{"compound": "Bi2O3", "space_group": "P31c, trigonal", "system": "-2.4% equibiaxial strain in (0001)", "experiment": "unstrained Bi2O3 (β, tetragonal, P-421c): band gap = 2.58 eV", "method": "DFT-PBEsol", "computed smallest direct gap [eV]": 1.447}
{"compound": "In8P7Sb", "space_group": "P-4m2", "system": "on the lattice of In8As7Sb", "method": "TASK", "computed smallest direct gap [eV]": 0.791}
{"compound": "HP1-SiS2", "space_group": "P21/c, monoclinic", "system": "-1.2% uniaxial deformation along [001]", "method": "HSE06+D3", "computed smallest direct gap [eV]": 4.527, "hole mass (harmonic mean over directions) [m_e]": 1.482, "energy relative to the unstrained cell [meV/atom]": 0.620, "uniaxial stress, positive in tension [GPa]": -0.637}
{"compound": "C46H26Br6N8O12", "space_group": "P-1, triclinic", "system": "P = 3 GPa", "method": "HSE06+D3(BJ)", "computed smallest direct gap [eV]": 2.245}
{"compound": "Tl2GeI4", "space_group": "I4/mmm", "system": "on the lattice of Cs2GeI4", "method": "DFT-HSE06", "computed smallest direct gap [eV]": 1.209}
{"compound": "UCdO4", "space_group": "R-3m", "system": "+1.5% biaxial strain in the (0001) plane", "method": "DFT-HSE06", "computed smallest direct gap [eV]": 3.751, "hole mass (harmonic mean over directions) [m_e]": 1.726}
{"compound": "GeAsS3", "space_group": "C2/m, monoclinic", "system": "using the SiAsS3 cell parameters", "method": "DFT (LDA)", "computed smallest direct gap [eV]": 1.458}
{"compound": "Bi2TeO6", "space_group": "Cmce", "method": "DFT-HSE06", "computed smallest direct gap [eV]": 2.812, "median energy of the optical transitions [eV]": 8.288}
{"compound": "Al2Ga2NP3", "space_group": "Cm, monoclinic", "method": "DD-RSH-CAM", "computed smallest direct gap [eV]": 1.214}
{"compound": "Hg2Pb3S4Se", "space_group": "I-4m2", "method": "DFT (LDA)", "computed smallest direct gap [eV]": 0.788}
{"compound": "C19H14F6N2", "space_group": "P-1, triclinic", "method": "HSE06+D3", "computed smallest direct gap [eV]": 2.721}
{"compound": "SnGe3Se3Te", "space_group": "Pm", "system": "+2.4% biaxial strain in the (001) plane", "method": "PBE0@PBE", "computed smallest direct gap [eV]": 1.800}